{"compound": "gaseous PCl2(NHtBu)⁻", "system": "doublet, in loosely held pieces, anion of: (tert-butylamino)dichlorophosphine", "method": "ωB97X-D3(BJ)", "distance between the closest pair of phosphorus and chlorine atoms [Å]": 2.160, "P–N distance [Å]": 1.627}
{"compound": "interstitial F at the Σ3 (112)[1-10] symmetric tilt grain boundary in CsCl-type NiAl", "system": "4.98 solute atoms per nm²", "method": "PBEsol + Landauer transport", "remark": "the same calculation in r2SCAN missed its lab check on pure metals' clean boundaries; the solute changed the boundary's structure; may not be converged", "segregation-induced change in GB specific resistance [fΩ m²]": 0.716, "RA [fΩ m²]": 0.996, "mean probability of electron backscattering at the interface [%]": 51.1, "specific Landauer conductance (per unit area) [×10¹⁵ S/m²]": 0.5130}
{"compound": "the gas-phase dissociation Fe(OH)(Me-amd)⁺ → Fe(OH) + Me-amd⁺ (rearranged)", "system": "Me-amd: N,N'-dimethylacetamidinato", "method": "ωB97M-V//ωB97X-D3(BJ)", "remark": "not checked against measurements; a ground state's spin is unsure", "E_diss at 0 K [eV]": 5.12}
{"compound": "single Si vacancy on Lu-terminated LuSi(010) (CrB type)", "system": "ideal cut, lowest-energy termination", "method": "r2SCAN meta-GGA", "remark": "not checked against measurements; uses lower magnetic states in which it wasn't relaxed; this ideal face wouldn't be stable in equilibrium", "jump attempt frequency across [001] in Vineyard's harmonic transition state theory [THz]": 38, "magnitude of the imaginary frequency at the saddle point, across [001] [THz]": 2.8}
{"compound": "ZnO in the rock-salt structure", "system": "stress-free, space group Fm-3m, pseudocubic axes a ≤ b ≤ c", "method": "DFT-LDA", "remark": "the same calculation in PBEsol on the r2SCAN+rVV10 structure missed its lab check", "electronic contribution to the permittivity along a": 5.20, "high-frequency dielectric constant along b": 5.20, "optical permittivity ε∞ along c": 5.20}
{"compound": "Hf-alloyed SrTiO3 perovskite with 1 Hf on the Ti sublattice per 4 formula units", "system": "(001) film at +2% biaxial strain, space group P1, pseudocubic axes a ≤ b, single domain at 0 K and fixed strain", "method": "r2SCAN+rVV10 with PBEsol's Born charges and ε∞", "remark": "this method missed its lab check; for one orientation of the dopants; seems to include a switch that may be irreversible; the cell is polar, so this may be a frozen ferroelectric's response; r2SCAN+rVV10 missed a lab check of how strain shifts anatase's soft mode; omits the quantum motion that keeps real SrTiO3 non-polar", "out-of-plane polarization change ΔP⊥ under a field of 1 MV/cm applied in the softer sense [μC/cm²]": 20.00, "dielectric energy storage density under 1 MV/cm perpendicular to the film for the softer field sign [J/cm³]": 2.51}
{"compound": "InAs (indium arsenide)", "space_group": "F-43m", "system": "intrinsic stacking fault on (111), under 3% tensile strain along the plane's normal, counting the work against that constant stress", "method": "LDA on r2SCAN geometries", "electron potential energy discontinuity at the fault, positive if higher on the cation-face side [eV]": 0.009}
{"compound": "clean Co(0001)", "system": "surface Co atom (bonded to 9 Co, and to Si of the adsorbate; level with the adsorbate-free surface's top heavy atom; one of 2 alike) beside the adsorbed product of the step SiMe3* → SiMe2* + Me* (earlier: SiMe3(NMe2) dissociates at its bond to NMe2), coverage 1.19 per nm²", "method": "r2SCAN on r2SCAN+rVV10 geometries", "remark": "the product may have lower forms", "Bader charge on Co in the ground state [e]": -0.24, "final-state partial charge on Co from Bader analysis, including the charge of the core hole [e]": -0.29, "ground-state local spin moment of Co [μB]": 1.55, "spin moment on the cobalt atom in the core-hole final state [μB]": 0.33}
{"compound": "CHF3 over fluorinated β-Ga2O3(010) bearing F at 2.9 nm⁻² in terminal and 8.7 nm⁻² in bridging sites", "system": "coverage 0.73 per nm², intact", "method": "rev-vdW-DF2//r2SCAN+rVV10", "remark": "not checked against measurements; the surface is metastable, as it has a lower form", "energy of adsorption, negative when adsorption is favorable [eV]": -0.46}
{"compound": "hydroxylated monoclinic ZrO2 (-111) surface with a bridging OH density of 4.5 nm⁻²", "system": "reaction O-H* + HfCl4 → O-HfCl3* + HCl at a full inhibitor layer of bis(dimethylamino)dimethylsilane (bound by SiMe2(NMe2)2 + H* → SiC4H12N* + C2H7N; 2.3 per nm²), less one molecule per cell,, 1.33 nm² cell, gas at 10 Pa", "method": "transition-state theory on ωB97M-V//r2SCAN+rVV10", "remark": "not checked against measurements; with estimated vibrations", "log10(net TOF / s⁻¹) at 150 °C, without competing reactions": -2.2, "log10(net TOF / s⁻¹) at 250 °C, without competing reactions": 0.7, "log10(net TOF / s⁻¹) at 350 °C, without competing reactions": 2.7}
{"compound": "pristine W(110) against a methylated amorphous SiO2 model of SiOCH bearing 2.8 Si-CH3 and 1.4 OH groups per nm²", "system": "initial uptake of tetrakis(dimethylamido)hafnium after the inhibitor (dimethylamino)trimethylsilane (100 Pa; a full layer wherever it stays), precursor at 10 Pa", "method": "transition-state theory on rev-vdW-DF2//r2SCAN+rVV10 (no better than guessing on published processes)", "remark": "this method missed its lab check on sticking probabilities; first steps on ideal surfaces, not a film's selectivity; one patch of a glass that a learned potential made; the slab may have a lower form; this approach missed its lab check on selectivity; uptake on SiOCH is rough; uptake on W(110) may be too high", "log10 of the uptake rate ratio of W(110) to SiOCH at 150 °C": -5.6, "log10 of the uptake rate ratio of W(110) to SiOCH at 250 °C": -4.8, "log10 of the uptake rate ratio of W(110) to SiOCH at 350 °C": -4.2}
{"compound": "an isolated pair of neutral B and Nb atoms", "system": "lowest electronic state found, relative to the separate atoms", "method": "scalar-relativistic CCSD(T)", "remark": "not checked against measurements", "V(r = 0.9 Å) [eV]": 57.47, "V(r = 1 Å) [eV]": 34.28, "V(r = 1.1 Å) [eV]": 19.86, "V(r = 1.2 Å) [eV]": 10.99, "V(r = 1.3 Å) [eV]": 5.056, "V(r = 1.4 Å) [eV]": 1.422}
{"compound": "the gas-phase ligand exchange SiH2Cl2 + SiH2I2 → SiHCl2I + SiH3I", "method": "transition-state theory with Eckart tunneling on ωB97M-V//ωB97X-D3(BJ)", "remark": "not checked against measurements", "log10(k∞/cm³ molecule⁻¹ s⁻¹) at 100 °C": -39.4, "log10(k∞/cm³ molecule⁻¹ s⁻¹) at 200 °C": -34.1, "log10(k∞/cm³ molecule⁻¹ s⁻¹) at 300 °C": -30.7, "log10(k∞/cm³ molecule⁻¹ s⁻¹) at 400 °C": -28.3}
{"compound": "C", "space_group": "Fd-3m", "system": "under a constant hydrostatic pressure of 4 GPa, in tension along [111], other stresses relaxed, stress and strain counted from the hydrostatic state", "method": "RPBE", "tensile stress (true) at 1% extension [GPa]": 11.3, "tensile stress (true) at 2.5% extension [GPa]": 27.0, "tensile stress (true) at 5% extension [GPa]": 49.1, "tensile stress (true) at 7.5% extension [GPa]": 66.3, "tensile stress (true) at 10% extension [GPa]": 78.1, "tensile stress (true) at 12.5% extension [GPa]": 83.1}
{"compound": "Mo(100) + 1.3 S/nm² (adsorbed on the bare surface)", "system": "reaction 1/2 S2(g) → S(surface), 0.79 nm² cell", "method": "RPBE//r2SCAN+rVV10", "remark": "r2SCAN+rVV10 missed its lab check; a rebuilt layer, which a real surface needn't reach; r2SCAN+rVV10's magnetism here may be an artefact", "mean differential reaction energy over the range from zero to this coverage [eV]": -3.67}
{"compound": "B-doped layered hexagonal GaN (8.33% of cation sites, layers held flat)", "system": "clamped to the wurtzite phase's (0001) plane at -1% biaxial strain, one quasi-random Ga44B4N48 cell", "method": "DFT (PBEsol)", "remark": "not checked against measurements", "total energy relative to the wurtzite-structure film [meV per formula unit]": 503.4}
{"compound": "the aqueous cleavage of the Ge-H bond of Ge(GeH3)2(OH)-H (a cluster model of germanium) by F⁻", "system": "3 further explicit waters, etchant at 1 mol/L, direct path with no adduct", "method": "B3LYP-D4/C-PCM", "remark": "this method missed its lab check; rough, as its top isn't a saddle; ωB97M-V's barriers for Ge and SiGe are far above those from measured etch rates", "free energy rise between the two structures that determine the ωB97M-V barrier (25 °C) [kJ mol⁻¹]": 159.3}
{"compound": "TiO2:In,Cl (rutile, 2 In_Ti + 2 Cl_O in 8 f.u.)", "system": "lowest arrangement found, stress-free, space group Imma, the ideal rutile cell's axes a ≤ b", "method": "DFT-LDA", "remark": "not checked against measurements", "a [Å]": 4.784, "cell length b [Å]": 4.784, "c-axis length [Å]": 3.083, "V/Z [Å³]": 35.06, "largest deviation of α, β or γ from 90° [°]": 6.4}
{"compound": "TaP (tantalum phosphide)", "space_group": "I41md", "system": "free-standing 2.28 nm thick (001) film, 16 atomic layers, unlike faces with the top one Ta-terminated", "method": "r2SCAN meta-GGA", "remark": "this method missed its lab check on elements' work functions; magnetic here, unlike the bulk, perhaps spuriously", "mean work function φ (upper and lower surfaces) [eV]": 4.76}
{"compound": "a free-standing (111) film of 2 cation layers cut from non-polar orthorhombic (Pbcn) Hf0.5Zr0.5O2", "system": "indexed on a 4.9 × 5.7 × 5.2 Å cell, Hf and Zr in alternate planes, bare", "method": "one-shot HSE06 on r2SCAN+rVV10 orbitals and geometries", "remark": "not checked against measurements", "E(parent bulk) − E(monoclinic P21/c bulk) [meV per cation]": 82.2}
{"compound": "AlN", "space_group": "P63mc", "system": "ordered alloy with Sn on 1 of 8 Al sites, wurtzite structure, neutral Al7SnN8 cell of symmetry P3m1, in tension along [0001], other stresses relaxed", "method": "r2SCAN meta-GGA", "remark": "run without spin, though a magnetic state lies lower at the highest stress", "tensile stress (true) at 1% extension [GPa]": 3.02, "tensile stress (true) at 2.5% extension [GPa]": 7.65, "tensile stress (true) at 5% extension [GPa]": 15.2, "tensile stress (true) at 7.5% extension [GPa]": 22.2, "tensile stress (true) at 10% extension [GPa]": 27.8, "tensile stress (true) at 11.2% extension [GPa]": 29.3}
{"compound": "one Sr atom on unsupported monolayer h-BN with a di-vacancy defect", "method": "RPBE on r2SCAN+rVV10 geometries", "remark": "the same calculation in r2SCAN+rVV10 missed its lab check", "depth of the deepest binding site below the free-atom energy (positive if bound) [eV]": 5.53, "ETS − E_free atom for penetration through the sheet [eV]": -1.79, "ΔE at the most stable site, relative to an adatom on the defect-free sheet [eV]": -5.67, "transition-state energy for passing through the sheet, relative to an adatom on the pristine sheet [eV]": -1.93}
{"compound": "amorphous multicomponent oxide with In, Ga and Zn cations in a mole ratio of 5:1:3", "system": "O atom (bonded to 2 In and 2 Zn; 3.03 Å from the defect) at an O vacancy (charge +2; the missing O was bonded to 2 In, 1 Ga and 1 Zn; nearest metals In at 2.3 Å, In at 2.3 Å, Zn at 2.5 Å, Ga at 2.9 Å and In at 3.3 Å)", "method": "r2SCAN meta-GGA", "remark": "not checked against measurements; a learned potential made the glass; the structure isn't a minimum in HSE06; includes a lasting rearrangement of the glass; without the cell's charged background, about 0.2 eV higher per unit of positive charge; with the core hole its sign may differ", "initial-state contribution to the O 1s binding energy shift from the average over O atoms in the defect-free film [eV]": -0.07, "O 1s binding energy shift in the initial-state approximation, relative to the same atom without the defect [eV]": 0.12}
{"compound": "amorphous HfO2 surface at a coverage of 6.7 OH per nm²", "system": "N atom (in C11H24HfN3; bonded to H, 2 C and Hf; donating an H bond to O) of reacted HfCp(NMe2)3 (split into C9H17HfN2 (on O) and C2H7N (with H from the slab, with no bond to the surface)), coverage 0.84 per nm²", "method": "r2SCAN ΔSCF on r2SCAN+rVV10 geometries", "remark": "not checked against measurements; one small patch, and a learned potential made the glass; other products may be lower", "N 1s core-level shift (CLS) from the N site with 2 C and one Hf as bonded neighbors in gas-phase Hf(C5H5)(NMe2)3 [eV]": 0.54, "initial-state N 1s CLS (ref.: N bonded to 2 C and Hf in gas-phase HfCp(NMe2)3) [eV]": 0.97, "N 1s binding energy shift due to final-state effects (reference: N attached to 2 C and one Hf in an isolated CpHf(NMe2)3 molecule) [eV]": -0.43}
{"compound": "the gas-phase dissociative ionization e⁻ + Ga(CF3)2 → Ga(CF3)⁺ + CF3 + 2 e⁻", "method": "PBE0-D3(BJ)//ωB97X-D3(BJ)", "remark": "not checked against measurements", "thermochemical threshold at 0 K [eV]": 9.47}
{"compound": "a shorted capacitor of polar (Pca21) Hf0.5Zr0.5O2 (111) between Ru(0001) electrodes", "system": "6 cation planes thick, ordered alloy, hcp Ru strained to fit the film, abrupt single-domain model, polarization counted from cubic fluorite, with 1/2 O added and 1/2 H added for each outermost cation at its top interface, polarized toward the top interface, at the interface that the polarization points away from", "method": "r2SCAN+rVV10", "remark": "not checked against measurements; the film became distorted at an interface", "areal density of contacts between hafnium in the film and ruthenium in the electrode [per nm²]": 15.5, "min. contact length (film Hf to electrode Ru) [Å]": 3.01, "mean interfacial bond length between film Hf and electrode Ru [Å]": 3.44}
{"compound": "zinc blende Ge0.5Si0.5", "system": "Fe dopant on a Si site (Fe_{Si})", "method": "r2SCAN with HSE06 band edges", "remark": "such peaks were too low in GaN; this method missed its lab check on levels", "PL peak position for radiative hole capture by the -1 charge state [eV]": 0.59}
{"compound": "gaseous TiF(OH)", "system": "name: fluoro(hydroxo)titanium", "method": "PBE0-D3(BJ)//ωB97X-D3(BJ)", "remark": "the singlet is spin-contaminated, so the true gap is probably about twice this", "singlet–triplet electronic energy gap (ES − ET) [eV]": 0.48}
{"compound": "bare Ru(0001)", "system": "surface Ru atom (bonded to 9 Ru, and to O of the adsorbate; level with the adsorbate-free surface's top heavy atom; one of 5 alike) beside reacted MeSO3H (split into CH3O2S (on Ru) and OH (on Ru)), coverage 0.99 per nm²", "method": "PBEsol ΔSCF on r2SCAN+rVV10 geometries", "remark": "its lab check passed, but had no case like this; other products may be lower", "BE(Ru 3d5/2) relative to the Fermi edge with single-line experimental calibration [eV]": 279.82, "Ru 3d5/2 binding energy shift relative to the substrate peak [eV]": -0.17}
{"compound": "gaseous Pt(allyl)2⁺", "system": "doublet, cation of: bis(allyl)platinum", "method": "ωB97X-D3(BJ)", "Pt partial atomic charge (Hirshfeld) [e]": 0.43, "Hirshfeld charge on each allyl ligand [e]": 0.29, "spin population (Hirshfeld) of the platinum atom": 0.33, "Hirshfeld spin population on each allyl ligand": 0.34}
{"compound": "amorphous In-Zn-O with In:Zn = 1:5", "system": "O atom (bonded to 1 In and 3 Zn; 3.12 Å from the defect) at interstitial H (charge -1; as H on metal; nearest metals Zn at 1.6 Å, In at 2.1 Å, Zn at 2.6 Å, Zn at 3.2 Å and Zn at 3.2 Å)", "method": "r2SCAN meta-GGA", "remark": "such values missed their lab check; a learned potential made the glass; usually not the lowest form at this charge", "C_Q(¹⁷O) [MHz]": -1.50, "ηQ": 0.45}
{"compound": "hafnon (HfSiO4)", "system": "Nb dopant on a Hf site (Nb_{Hf})", "method": "HSE06 hybrid DFT", "remark": "this method missed its lab check on levels", "zero-phonon line for hole capture in charge state 0 [eV]": 3.81, "Franck–Condon shift for hole capture at charge 0 [eV]": 0.89, "average vibrational quantum for hole capture by a center of charge 0 [meV]": 96, "lower bound on the Huang–Rhys factor S for hole capture in charge state 0": 9.3, "classical barrier for nonradiative hole capture in charge state 0 [eV]": 2.40, "PL peak position for radiative hole capture by the 0 charge state [eV]": 2.92}